Computed values

crystal	symmetry	theory	result
PuH2I3	#2	r2SCAN+rVV10	E_hull 50 meV atom⁻¹
Ca4C3S	#2	r²SCAN	E_hull 112 meV atom⁻¹; E_coh 4.94 eV per atom; DOS(EF) 0.03 per eV per atom; bare electronic specific heat coefficient γ 0.48 mJ/(mol K²); crystal density 2.35 g/cm3
Mn(CO3)(O2)	#1	r2SCAN+U+rVV10	E_hull 194 meV atom⁻¹; crystal density 2.87 g/cm3
Ca4SiN	#63	r2SCAN+rVV10	E_hull 46 meV atom⁻¹; E_coh 3.78 eV per atom